gas-phase dissociative electron attachment e⁻ + Pd(OH)(Me-amd) → Pd(Me-amd) + OH⁻, Me-amd: N,N'-dimethylacetamidinato by PBE0-D3(BJ)//ωB97X-D3(BJ) (remark: not checked against measurements) => thermodynamic threshold (T = 0 K) 1.33 eV
aqueous [Cu(HO2)(H2O)5]²⁺, octahedral, triplet, ligand bound by 1 OH, protonated at coordinated O; ligand, in any protonation state: peroxide by B3LYP-D4/C-PCM with no outer waters (remark: a ligand is largely a radical, so the oxidation state is only formal) => highest normal-mode frequency (harmonic) 3833 cm^-1
LiF(100) surface, ligand transfer F* + SiCl2(CH3)2 → Cl* + SiFCl(CH3)2, which hands Cl to a top Li atom (originally bonded to 5 F), 1.18 nm² slab cell by r2SCAN+rVV10 (remark: the product has a lower form) => zero-point energy correction to the reaction energy, from separated reactants to separated products 0.04 eV
Br-covered Al(100) at a coverage of 3.1 Br atoms/nm², starting from the clean surface, reaction 1/2 Br2(g) → Br(surface), 1.27 nm² slab cell by RPBE//r2SCAN+rVV10 (remark: r2SCAN+rVV10 missed its lab check; a rebuilt layer, which a real surface needn't reach) => average reaction energy from zero to this coverage -1.61 eV, mean ΔE_rxn from 0.8 nm⁻² up to this coverage -1.67 eV